## monoclinic As4 Fe1 Mn3 (space group No. 10)
r²SCAN results
calculated band gap Eg: 0.00 eV

## orthorhombic Fr2 Sc1 Te3 (space group No. 63)
r2SCAN+rVV10 results
colour parameter L*: 49
a*: 6
CIELAB b*: -7
C* value in CIELAB color space: 9

## tetragonal Mo1 V2 W1 (space group No. 123)
r²SCAN results
mean Bader atomic volume of vanadium: 10.4 Å3
mean Bader atomic volume of tungsten: 19.2 Å3
mean Bader atomic volume of molybdenum: 17.4 Å3

## tetragonal Ho5 Ir3 (space group No. 130)
r²SCAN results
Ho 5d partial density of states at the Fermi level per eV per Ho atom: 0.63
Ir 5d partial density of states at the Fermi level per eV per Ir atom: 0.18

## orthorhombic Nd1 S3 Y1 (space group No. 62)
r²SCAN results
remark: 4f levels left out
convex hull distance ΔE_hull: 1 meV atom⁻¹
density ρ: 4.80 g/cc

## monoclinic Na1 Nb10 O18 (space group No. 14)
r²SCAN results
hole effective density of states (Nv) at room temperature: 2.7e+20 cm⁻³
separation of the two highest valence bands in the VBM spin channel: 0.00 eV
energy distance to the opposite-spin VBM: 0.07 eV

## orthorhombic Bi2 In1 Pd8 (space group No. 71)
r²SCAN results
intraband plasma frequency: 4.39 eV
vF,rms: 6.33 ×10⁵ m/s
bulk resistivity × electron mean free path: 17.2 ×10⁻¹⁶ Ω m²
lowest free-carrier plasma energy: 3.52 eV
maximum plasma energy ħω_p: 5.51 eV
resistivity scaling figure of merit ρλ for the best axis: 11.8 ×10⁻¹⁶ Ω m²

## orthorhombic Ba1 Ge4 Sr2 (space group No. 71)
r²SCAN results
shear modulus: 30.7 GPa
Young's modulus: 74.3 GPa
transverse contraction ratio: 0.21
density ρ: 5.04 g/cc
bulk modulus (K): 42.6 GPa
universal anisotropy index A^U: 0.18

## La5Ir2Sn2 (space group Cmce)
r²SCAN results
DOS(EF) (with SOC): 0.77 per eV per atom

## orthorhombic Si1 Zr5 (space group No. 65)
r²SCAN results
shear modulus: 23.9 GPa
Young's modulus: 66.6 GPa
transverse contraction ratio: 0.39
density ρ: 6.35 g/cc
bulk modulus (K): 102 GPa
universal anisotropy index A^U: 0.98

## cubic Ga3 Os1 Tb1 (space group No. 221)
r²SCAN results
remark: 4f levels left out
calculated band gap including spin-orbit coupling: 0.00 eV

## monoclinic Ba3 Si2 Zn4 (space group No. 12)
r²SCAN results
average Ba Bader charge: 1.22 e
average Zn Bader charge: -0.38 e
average Si Bader charge: -1.08 e

## trigonal Ca1 Co2 Ge2 Zn1 (space group No. 164)
r²SCAN results
intraband plasma frequency: 4.36 eV
vF,rms: 5.72 ×10⁵ m/s
bulk resistivity × electron mean free path: 15.5 ×10⁻¹⁶ Ω m²
lowest free-carrier plasma energy: 2.30 eV
maximum plasma energy ħω_p: 5.09 eV
resistivity scaling figure of merit ρλ for the best axis: 11.4 ×10⁻¹⁶ Ω m²

## monoclinic Ag5 Ba4 Pt2 (space group No. 10)
r²SCAN results
formation energy: -0.40 eV/atom

## Ba3Fe2MoO9 (space group P-3m1)
r2SCAN+U results
K/G: 1.97
longitudinal sound velocity: 6.15 km s⁻¹
speed of sound (transverse waves): 3.38 km s⁻¹
average sound velocity: 3.77 km s⁻¹
Debye temperature θD: 475 K
κ_min: 1.3 W m-1 K-1

## Er3Pd20P6 (space group Fm-3m)
r²SCAN results
remark: metallic, and in good metals electrons carry most of the heat
K/G: 4.22
longitudinal sound velocity: 4.61 km s⁻¹
speed of sound (transverse waves): 1.96 km s⁻¹
average sound velocity: 2.21 km s⁻¹
Debye temperature θD: 264 K
κ_min: 0.76 W m-1 K-1

## tetragonal Co1 F4 Sr1 (space group No. 140)
r2SCAN+U results
ab-plane effective electron mass: 2.2 mₑ
me* along c: 4.1 mₑ

## rhombohedral Li1 S2 Sn1 (space group No. 166)
r²SCAN results
shear modulus: 31.7 GPa
Young's modulus: 78.7 GPa
transverse contraction ratio: 0.24
density ρ: 4.05 g/cc
bulk modulus (K): 50.2 GPa
universal anisotropy index A^U: 0.06

## La3Al4Sn2 (space group P-62m)
r²SCAN results
colour parameter L*: 82
a*: 0.00
CIELAB b*: 0.00
C* value in CIELAB color space: 1

## monoclinic As2 Cu1 O7 Sr1 (space group No. 14)
r²SCAN results
calculated band gap Eg: 1.80 eV

## hexagonal At3 Br3 Zr2 (space group No. 189)
r2SCAN+rVV10 results
valence-band separation Ev1 − Ev2: 1.93 eV

## tetragonal Ba1 F1 S2 Sb1 (space group No. 129)
HSE06 results
calculated band gap Eg: 0.70 eV

## orthorhombic As1 P1 V1 W1 (space group No. 31)
r²SCAN results
bulk modulus B0: 157 GPa

## rhombohedral Ni5 O24 P6 Te1 (space group No. 146)
r2SCAN+U results
volume: 11.9 A^3/atom